| compound | system | theory | remark | O 1s binding energy shift without final-state effects, relative to the O average in the defect-free film [eV] | defect-induced initial-state shift in the O 1s binding energy of the same atom [eV] |
|---|---|---|---|---|---|
| a-InGaZnO4 at a low density of 5.24 g/cm³ | O atom (neighbours Ga at 1.85 Å (which has 4 O), Zn at 1.91 Å (3 O), Zn at 2.06 Å (4 O), Zn at 2.08 Å (3 O); 3.04 Å from the defect) at an O vacancy (charge 0; the missing O was bonded to 1 Ga and 3 Zn; nearest metals Ga at 1.6 Å, Zn at 1.7 Å, Zn at 2.5 Å, Zn at 2.6 Å and Zn at 3.7 Å) | DFT-r2SCAN | not checked against measurements; a learned potential made the glass; with the core hole its sign may differ | 0.58 | 0.57 |